DFT results

compound & space group & system & theory & remark & result \\
\hline
Ni₂AuIn & P4/mmm & - & WC & doubtful: the average over energy may be far from the value at the Fermi level itself, and can even change the other way & density of states within about 0.4 eV of the Fermi level 0.607 states/eV per atom \\
Hf₄TaSSe₉ & P1 & neutral v_Hf (site 2 of 4), 30-atom host supercell, chemical potentials taken from the elemental phases & DFT (r2SCAN) & doubtful: it includes the strain energy of another functional's geometry & formation energy 5.75 eV \\
Fe₄Co₃PtNi₂ & Amm2 & neutral v_Fe (site 1 of 4), 50-atom host supercell, chemical potentials taken from the elemental phases & N12 & doubtful: it includes the strain energy of another functional's geometry & formation energy 2.08 eV \\
Y₆Ru₅Ag & - & slab model of the (001) surface, around 7 Å thick, {110} surface in the parent cubic setting & DFT (LDA) & - & work function 3.48 eV \\
SrCu₂Al₃ & Cmcm & Si_Al (7-fold site), 1-in-12 replacement & DFT-PBEsol & - & density of states within about 0.4 eV of the Fermi level 0.230 states/eV per atom \\
ordered In₀.₈₇₅Ga₀.₁₂₅Se & R3m & - & rVV10 & - & shear modulus (Hill average) 14.19 GPa; Young's modulus (Hill average) 36.50 GPa; elastic constant C11 62.33 GPa; elastic constant C12 20.50 GPa; elastic constant C13 15.43 GPa; elastic constant C33 38.09 GPa \\
Y₂In₄O₉ & Cm & - & DFT (r2SCAN) & - & formation energy -2.49 eV per atom \\
ordered Mg₀.₂₅Cd₀.₇₅S₀.₂₅Te₀.₇₅ & P3m1 & (112̄0) slab, 4.5 Å thick film & mBEEF & - & ionization energy 6.06 eV \\